Computed values

We ran PBEsol on a 2D form of Se6TiV2 and found that its density of states within about 0.4 eV of the Fermi level is 0.512 states/eV per atom, its spin polarisation near the Fermi level is 15.30 % and its largest spin moment on one atom is 0.704 μB.
When AsMn2V (Fm-3m) is calculated with r2SCAN+SOC, the density of states within about 0.4 eV of the Fermi level is 0.352 states/eV per atom.
When an Y-on-Zr substitution (site 3 of 3) in RuZr5 (P4/mmm) (1 in 20) is calculated with HSE06, the density of states within about 0.4 eV of the Fermi level is 0.836 states/eV per atom.
When Cl substituting for Se in Sc2CuSe4 (I41/amd) (1 in 16) is calculated with PBEsol, the density of states within about 0.4 eV of the Fermi level is 0.418 states/eV per atom.
When a neutral Cu-site vacancy (site 1 of 3) in Cu3Ni (C2/m) (32-atom cell) is calculated with r2SCAN+rVV10 (remark: doubtful: the average over energy may be far from the value at the Fermi level itself, and can even change the other way), the density of states within about 0.4 eV of the Fermi level is 0.561 states/eV per atom.
We ran PBEsol on a neutral Ni vacancy (12-fold site) in TiNi3Si4 (Pmc21) (32-atom cell) and found that its density of states within about 0.4 eV of the Fermi level is 0.447 states/eV per atom.
When PbRh6Sn (Cmmm) is calculated with PBEsol (remark: doubtful: it relaxed to a cell whose proportions differ from the given one's by over 8%), the density of states within about 0.4 eV of the Fermi level is 1.105 states/eV per atom, the shear modulus (Hill average) is 82.58 GPa, the Young's modulus (Hill average) is 220.4 GPa, the highest zone-centre vibration of the computed cell is 222.7 cm⁻¹, the energy of mixing from Rh3Sn and Rh3Pb in the I4/mmm structure is 1.808 meV/atom and the Poisson's ratio (Hill average) is 0.335.
We ran rev-vdW-DF2 on the neutral Al self-interstitial in AlAs6In5 (P-1) (36-atom cell) and found that its density of states within about 0.4 eV of the Fermi level is 0.422 states/eV per atom.
We ran PBEsol+SOC on Li substituting for Ni (site 3 of 4) in Ti2Co3Ni4Al5 (P4mm) (25% Li) and found that its density of states within about 0.4 eV of the Fermi level is 0.691 states/eV per atom, its net spin moment of the cell is 0.364 μB, its largest spin moment on one atom is 0.242 μB and its largest orbital moment on one atom, in size is 0.004 μB.
We ran HSE06 on a Ge-on-Al substitution in AlCu4GaScTi (P4/mmm) (1 in 4) and found that its density of states within about 0.4 eV of the Fermi level is 0.235 states/eV per atom.
When a neutral Ca-site vacancy (7-fold site) in Ca3RhZn3 (P-1) (28-atom cell) is calculated with PBEsol, the density of states within about 0.4 eV of the Fermi level is 0.549 states/eV per atom.
We ran PBEsol on a neutral Ba-site vacancy (11-fold site) in Ba8IrO2 (P-1) (33-atom cell) and found that its density of states within about 0.4 eV of the Fermi level is 0.906 states/eV per atom.
We ran r²SCAN on the neutral Ba self-interstitial in Ba3O9Ru2Sc (P-3m1) (30-atom cell) and found that its density of states within about 0.4 eV of the Fermi level is 0.270 states/eV per atom, its net spin moment of the cell is 0.000 μB and its largest spin moment on one atom is 1.392 μB.
When a Be-on-Pt substitution in In2Pt3 (P63/mmc) (1 in 24) is calculated with PBEsol, the density of states within about 0.4 eV of the Fermi level is 0.245 states/eV per atom.
We ran r²SCAN on a neutral Sb-site vacancy in Ir2La5Sb (Fmmm) (32-atom cell) and found that its density of states within about 0.4 eV of the Fermi level is 0.888 states/eV per atom.
When AsIrOY (P4/nmm) is calculated with r2SCAN+D3(BJ)-ATM+SOC, the density of states within about 0.4 eV of the Fermi level is 0.287 states/eV per atom.